diamond cubic silicon, interstitial Si (Siᵢ), spin state with total moment 1 μB for defect charge +1 and 0 μB for defect charge 0, metastable form of the defect at charge +1 by hybrid DFT (HSE06) (remark: one charge is never the lowest (negative U); such values missed their lab check) -> relaxation energy (charge +1, from the geometry of charge 0) 0.31 eV, relaxation energy (charge 0, from the geometry of charge +1) 0.47 eV